DFT results

With rev-vdW-DF2//r2SCAN+rVV10, we obtain for the reaction 1/2 Cl2(g) → Cl(surface) on Rh(100) + 0.9 Cl/nm² (adsorbed on the bare surface) (cell area 1.15 nm²) (remark: r2SCAN+rVV10 missed its lab check) a mean reaction energy (from zero up to this coverage) of -2.40 eV. Calculations on the reaction O(surface) + H2S(g) → S(surface) + H2O(g) on initially bare rutile SnO2(110), after replacing 2.3 O per nm² by S (1.29 nm² cell) with HSE06//r2SCAN+rVV10 (remark: not checked against measurements; sensitive to the slab's thickness) yield a mean reaction energy (from zero up to this coverage) of -0.68 eV and a mean reaction energy (from 1.6 per nm² up to this coverage) of -0.60 eV. With HSE06//r2SCAN+rVV10, we obtain for the reaction OH(surface) + 1/2 Br2(g) → Br(surface) + 1/2 O2(g) + 1/2 H2(g) on hydroxylated bixbyite Y2O3(111) (3.1 bridging OH nm⁻²) after exchange of 0.5 OH nm⁻² for Br (cell area 1.94 nm²) (remark: not checked against measurements) a mean reaction energy (from zero up to this coverage) of 0.84 eV. Calculations on the reaction HCl(g) → HCl(surface, split or whole) on rutile-type GeO2(110) slab with 2.8 HCl per nm² adsorbed on its originally bare surface (cell area 1.07 nm²) with r2SCAN+rVV10 (remark: not checked against measurements; sensitive to the slab's thickness) yield a mean reaction energy (from zero up to this coverage) of -1.80 eV and a mean reaction energy (from 1.9 per nm² up to this coverage) of -1.71 eV. Calculations on the reaction 1/2 Cl2(g) → Cl(surface) on Au(100) + 11.9 Cl/nm² (adsorbed on the bare surface) (cell area 1.34 nm²) with rev-vdW-DF2//r2SCAN+rVV10 (remark: r2SCAN+rVV10 missed its lab check; a rebuilt layer, which a real surface needn't reach) yield a mean reaction energy (from zero up to this coverage) of -0.85 eV and a mean reaction energy (from 8.9 per nm² up to this coverage) of -0.50 eV. Calculations on the reaction 1/2 Cl2(g) → Cl(surface) on Ta(110) + 3.3 Cl/nm² (adsorbed on the bare surface) (cell area 0.92 nm²) with rev-vdW-DF2//r2SCAN+rVV10 (remark: r2SCAN+rVV10 missed its lab check) yield a mean reaction energy (from zero up to this coverage) of -3.42 eV and a mean reaction energy (from 1.1 per nm² up to this coverage) of -3.45 eV. With HSE06//r2SCAN+rVV10, we obtain for the reaction O(surface) + Cl2(g) → 2 Cl(surface) + 1/2 O2(g) on initially bare amorphous Al2O3, after replacing 5.4 O per nm² by 2 Cl each (1.11 nm² cell) (remark: not checked against measurements; a rebuilt layer, which a real surface needn't reach; one patch of a glass that a learned potential made) a mean reaction energy (from zero up to this coverage) of -0.01 eV. With HSE06//r2SCAN+rVV10, we obtain for the reaction O(surface) + Cl2(g) → 2 Cl(surface) + 1/2 O2(g) on initially clean (100) surface of MgO after 5.7 O per nm² have each been replaced by 2 Cl (cell area 1.41 nm²) (remark: not checked against measurements; a rebuilt layer, which a real surface needn't reach) a mean reaction energy (from zero up to this coverage) of -0.31 eV. Calculations on the reaction O(surface) + Cl2(g) → 2 Cl(surface) + 1/2 O2(g) on initially clean (111) surface of Cu2O after 7.3 O per nm² have each been replaced by 2 Cl (cell area 1.24 nm²) with HSE06//r2SCAN+rVV10 (remark: not checked against measurements; a rebuilt layer, which a real surface needn't reach) yield a mean reaction energy (from zero up to this coverage) of -1.36 eV. With RPBE//r2SCAN+rVV10, we obtain for the reaction O(g) → O(surface) on NiSi(010) (Pnma, b < a and b < c) with 14.2 O atoms per nm² adsorbed on the clean surface (cell area 1.13 nm²) (remark: not checked against measurements; a rebuilt layer, which a real surface needn't reach; the starting surface has a lower form) a mean reaction energy (from zero up to this coverage) of -6.37 eV. Calculations on the reaction HCl(g) → HCl(surface, split or whole) on Ge(100)-(2×1), with one H on each dimer atom, after adsorbing 0.8 HCl per nm² (1.28 nm² cell) with HSE06//r2SCAN+rVV10 (remark: r2SCAN+rVV10 missed its lab check on metals; a rebuilt layer, which a real surface needn't reach) yield a mean reaction energy (from zero up to this coverage) of -0.42 eV. Calculations on the reaction Br(g) → Br(surface) on Ag(111) + 6.9 Br/nm² (adsorbed on the bare surface) (cell area 0.86 nm²) with RPBE//r2SCAN+rVV10 (remark: r2SCAN+rVV10 missed its lab check; a rebuilt layer, which a real surface needn't reach) yield a mean reaction energy (from zero up to this coverage) of -2.02 eV. Calculations on the reaction HCl(g) → HCl(surface, split or whole) on initially bare Si(111), with adatoms and rest atoms (2×2), after adsorbing 5.9 HCl per nm² (1.53 nm² cell) with HSE06//r2SCAN+rVV10 (remark: r2SCAN+rVV10 missed its lab check on metals; a rebuilt layer, which a real surface needn't reach) yield a mean reaction energy (from zero up to this coverage) of -2.16 eV and a mean reaction energy (from 3.9 per nm² up to this coverage) of -1.30 eV. With RPBE//r2SCAN+rVV10, we obtain for the reaction N(surface) + 3/2 F2(g) → 3 F(surface) + 1/2 N2(g) on initially bare NbN(100), after replacing 2.6 N per nm² by 3 F each (0.78 nm² cell) (remark: not checked against measurements) a mean reaction energy (from zero up to this coverage) of -10.26 eV. Calculations on the reaction NH2(surface) + 1/2 F2(g) → F(surface) + 1/2 N2(g) + H2(g) on β-Si3N4(10-10) with 4.5 NH2 and 4.5 NH per nm², after replacing 0.8 NH2 per nm² by F (1.32 nm² cell) with rev-vdW-DF2//r2SCAN+rVV10 (remark: not checked against measurements) yield a mean reaction energy (from zero up to this coverage) of -2.93 eV. Calculations on the reaction O(surface) + 2 HF(g) → 2 F(surface) + H2O(g) on rearranged form of fluorinated hexagonal La2O3(0001), with F, after replacing 5.0 O per nm² by 2 F each (1.20 nm² cell) with rev-vdW-DF2//r2SCAN+rVV10 (remark: not checked against measurements) yield a mean reaction energy (from zero up to this coverage) of -2.20 eV and a mean reaction energy (from 3.3 per nm² up to this coverage) of -2.34 eV. With rev-vdW-DF2//r2SCAN+rVV10, we obtain for the reaction O(surface) + 2 HCl(g) → 2 Cl(surface) + H2O(g) on initially clean SrO-ended tetragonal SrTiO3(001) slab in which 2.5 O nm⁻² have each been replaced by 2 Cl (cell area 1.21 nm²) (remark: not checked against measurements; a rebuilt layer, which a real surface needn't reach) a mean reaction energy (from zero up to this coverage) of -2.90 eV and a mean reaction energy (from 0.8 per nm² up to this coverage) of -2.67 eV. Calculations on the reaction HBr(g) → HBr(surface, split or whole) on HBr-dosed m-ZrO2(-111), initially clean, at an uptake of 6.8 HBr nm⁻² (cell area 1.33 nm²) with r2SCAN+rVV10 (remark: not checked against measurements; a rebuilt layer, which a real surface needn't reach) yield a mean reaction energy (from 5.3 per nm² up to this coverage) of -0.49 eV. With RPBE//r2SCAN+rVV10, we obtain for the reaction S(g) → S(surface) on Al(100) + 9.4 S/nm² (adsorbed on the bare surface) (cell area 1.27 nm²) (remark: r2SCAN+rVV10 missed its lab check; a rebuilt layer, which a real surface needn't reach) a mean reaction energy (from zero up to this coverage) of -4.40 eV. Calculations on the reaction F(g) → F(surface) on F/O/W(110) (14.2 F nm⁻² adsorbed after ½ ML O in threefold hollows with 2×1 order) (cell area 1.13 nm²) with rev-vdW-DF2//r2SCAN+rVV10 (remark: r2SCAN+rVV10 missed its lab check; a rebuilt layer, which a real surface needn't reach) yield a mean reaction energy (from zero up to this coverage) of -4.59 eV. With rev-vdW-DF2//r2SCAN+rVV10, we obtain for the reaction N(surface) + 3/2 Br2(g) → 3 Br(surface) + 1/2 N2(g) on initially bare GaN(10-10), after replacing 4.1 N per nm² by 3 Br each (0.99 nm² cell) (remark: not checked against measurements; a rebuilt layer, which a real surface needn't reach) a mean reaction energy (from zero up to this coverage) of -3.78 eV. Calculations on the reaction H(surface) + 1/2 I2(g) → I(surface) + 1/2 H2(g) on H-terminated 4H-SiC(000-1) (one H per top C) with 6.1 H per nm² replaced by I (cell area 0.98 nm²) with r2SCAN+rVV10 (remark: this method missed its lab check on metals; on the hexagonally stacked one of this polytype's two terraces) yield a mean reaction energy (from zero up to this coverage) of 0.72 eV. Calculations on the reaction H(g) → H(surface) on initially bare ZrN(100), after adsorbing 1.2 H per nm² (0.84 nm² cell) with rev-vdW-DF2//r2SCAN+rVV10 (remark: not checked against measurements) yield a mean reaction energy (from zero up to this coverage) of -2.52 eV. Calculations on the reaction O(surface) + F2(g) → 2 F(surface) + 1/2 O2(g) on fluorinated anatase TiO2(001) (F_term = 4.7 nm⁻²) after exchanging 3.1 O nm⁻² for 2 F each (cell area 1.28 nm²) with rev-vdW-DF2//r2SCAN+rVV10 (remark: not checked against measurements; a rebuilt layer, which a real surface needn't reach) yield a mean reaction energy (from zero up to this coverage) of -4.24 eV.